Computed values

Task: estimate the LAK on r2SCAN geometries result for an In atom (bonded to 6 O at 2.07 to 2.37 Å) in amorphous InGaZnO4 (defect-free, quenched sample 4) (remark: such values missed their lab check, which had only other elements; a learned potential made the glass).
Answer: C_Q(¹¹⁵In) -107 MHz